Na3SbO3 (space group I-43m, No. 217) by r2SCAN (on a learned potential's structures, which DFT didn't relax again where its forces were small, with any size correction from that potential's own relaxations) => migration barrier for Na by vacancies in all three directions 0.64 eV
PbZnF6 (space group R-3, No. 148) by r2SCAN+rVV10 => formation energy -2.32 eV/atom
PdInCl7 (space group C2/m, No. 12), (11-1) facet by r2SCAN+rVV10 => surface energy 0.21 J/m2
Ce2Os (space group I4/mmm, No. 139), (101) facet by GGA-PBE (remark: perhaps lowered by a distortion) => surface energy 1.04 J/m2
Ca3Zr2Ta2N8 (space group C2/m, No. 12) by r²SCAN => volume 13.6 Å³/atom
Li3VS4 (space group P-43m) by r2SCAN+rVV10 => density 1.64 g/cm³, energy above competing phases 33 meV/atom, cohesive energy 3.99 eV/atom
CaNd2SnC (space group P4/mmm) by r²SCAN => volume 26.0 Å³/atom
BaAuGa3 (space group I4mm, No. 107), (112) facet by r²SCAN => surface energy 0.72 J/m2
GdPt2Sn (space group P63/mmc) by r²SCAN => calculated band gap 0.00 eV
TlCdGaS4 (space group I-4) by G₀W₀@r2SCAN => calculated band gap by G0W0 2.47 eV
CsNO2 (space group Cmcm) by r²SCAN => density 3.57 g/cm³, energy above competing phases 14 meV/atom, cohesive energy 3.76 eV/atom [measured: CsNO2 (cubic, Pm-3m): density 3.5 g/cm³]
Au in Cu at 410 °C and −1.5 GPa by PBEsol barriers and modes in the five-frequency model (remark: positive pressure is hydrostatic tension) => log10 of the solute's D in cm²/s -17.40